First-principles data

CoWZrSi2 (I-4m2) ((001) biaxial strain, ε = +1.5%) was studied in GGA-PBEsol, where its calculated energy band gap equals 0.00 eV.
Within rVV10, C20H16Br2 (P-1) (at 1.5 GPa) is found to have an orientationally averaged effective hole mass (harmonic average) of 2.834 mₑ.
Sc5Ag4Li (P4/mmm) was studied in HSEsol, where its calculated energy band gap equals 0.00 eV.
Within optB86b-vdW, Sc2RuPd (Fm-3m) is found to have an elastic stiffness c44 of 56.49 GPa, a VRH Poisson's ratio of 0.329, a polycrystalline longitudinal elastic wave velocity v_l of 5.375 km/s, a transverse elastic wave velocity in the polycrystal of 2.716 km/s and a Debye temperature Θ_D from the average sound velocity of 354.2 K.
In experiments on unstrained MgTe (phase not stated), the band gap is 3.5 eV (approximate). rocksalt MgTe (-0.5% axial strain in the [001] direction) was studied in GGA-PBEsol, where its calculated energy band gap equals 0.40 eV.
Within HSE, AuIF6 (Immm) is found to have a calculated direct gap E_g,dir of 2.727 eV and an orientationally averaged effective hole mass (harmonic average) of 0.468 mₑ.
Mn4MoTi (F-43m) (+1.6% biaxial (001) strain at constant perpendicular cell length) was studied in GGA-PBEsol, where its elastic strain energy equals 10.47 meV/atom and its average of the two in-plane principal stresses (tension taken as positive) equals 8.570 GPa.
Within GGA-PBEsol, Sc7P3 (P63mc) is found to have an enthalpy of formation of -1.02 eV per atom.
InCo2Ti2 (P4/mbm) was studied in MACE-MPA-0 (machine-learned potential), where its lowest Γ-point phonon frequency excluding acoustic modes (imaginary reported as negative) equals 89.65 cm⁻¹.
SnZnSSe (P63mc) ((0001) biaxial strain, ε = -0.5%) was studied in HSE, where its calculated energy band gap equals 1.26 eV.
Mn2GeI6 (P-31m) was studied in rev-vdW-DF2, where its Voigt–Reuss–Hill shear modulus equals 10.17 GPa, its E_VRH equals 25.79 GPa, its elastic stiffness c11 equals 46.24 GPa, its elastic stiffness c12 equals 13.73 GPa, its elastic stiffness c13 equals 8.30 GPa and its elastic stiffness c33 equals 23.68 GPa.
Pb3STeSe (C2/m) ((100) biaxial strain, ε = -1.2%) was studied in HSE, where its conduction-band effective mass equals 0.15 mₑ.